formula  case  method  remark  Δμz of the cell on adsorption, with z along the outward normal and positive meaning positive end outward [e Å]  ZPE correction to the adsorption energy [eV]  entropy change upon adsorption within the harmonic approximation, T = 250 °C, p = 1 bar [J/(mol K)]
bare amorphous HfO2  bis(cyclopentadienyl)ruthenium adsorbed, 1.19 nm² cell  r2SCAN+rVV10  one patch of a glass that a learned potential made  0.62  0.03  -167